Computed values

Fr3CuAg2Bi2 in P-1, P-1 order with 67% unlike pairs by HSE06 hybrid DFT (remark: doubtful: it includes the strain energy of another functional's geometry) → E_rel (reference: C2/m ordering, 67% unlike pairs) -1.260 meV per atom
Al1 Ga2 Hf1 Zn3 in C2/m, C2/m ordered phase, 33% dissimilar pairs by PET-MAD-S 1.6 (machine-learned potential) → E_rel (reference: C2/m ordering, 67% unlike pairs) 2.941 meV per atom
Ag1 Au2 Cs1 Se2 in P-1 by SevenNet-l3i5 (machine-learned potential) → E_rel (reference: C2/m ordering, 67% unlike pairs) -0.001 meV per atom
RbAg2AuS2 in C2/m, C2/m order with 33% unlike pairs by HSE06 hybrid DFT → E_rel (reference: C2/m ordering, 67% unlike pairs) 6.827 meV per atom
As1 At3 P2 Sr6 in C2/c by HSEsol → E_rel (reference: C2/m ordering, 67% unlike pairs) 0.000 meV per atom
Cd3 Hg2 O6 Zn1 in C2/m, C2/m ordered phase, 33% dissimilar pairs by HSE06 hybrid DFT (remark: doubtful: it includes the strain energy of another functional's geometry) → E_rel (reference: C2/m ordering, 67% unlike pairs) -11.80 meV per atom
In3 O6 Sn2 Ti1 in C2/c by BEEF-vdW (remark: doubtful: it includes the strain energy of another functional's geometry) → E_rel (reference: C2/m ordering, 67% unlike pairs) -19.23 meV per atom
Ge2 Hf1 O8 Si1 in P-1, P-1 ordered phase, 67% dissimilar pairs by RPA@r²SCAN → E_rel (reference: C2/m ordering, 67% unlike pairs) 17.82 meV per atom
Hf1 Sb1 Te4 in P-3m1, C2/m ordered phase, 0% dissimilar pairs by PET-OMAD-S (machine-learned potential) (remark: doubtful: it includes the strain energy of another functional's geometry) → E_rel (reference: C2/m ordering, 67% unlike pairs) 9.850 meV per atom
Hf1 Pt2 S8 Sn1 in C2/m by DFT (PBEsol) → E_rel (reference: C2/m ordering, 67% unlike pairs) 0.099 meV per atom
Ag2 As1 Mn2 S6 in C2/c by HSE06 hybrid DFT (remark: doubtful: it includes the strain energy of another functional's geometry) → E_rel (reference: C2/m ordering, 67% unlike pairs) -18.51 meV per atom
Ag1 Cu2 Fr1 S2 in C2/m, C2/m ordered phase, 33% dissimilar pairs by LC-ωPBE (remark: doubtful: it includes the strain energy of another functional's geometry) → E_rel (reference: C2/m ordering, 67% unlike pairs) 5.248 meV per atom